FrAgCu2S2 (C2/m), C2/m order with 67% unlike pairs by HSE06 hybrid DFT => computed E$_{g}$ 2.8 eV